First-principles data

As2Ge2HgP2Zn (P1)
functional: HSE06
volume: 22.5 Å³ per atom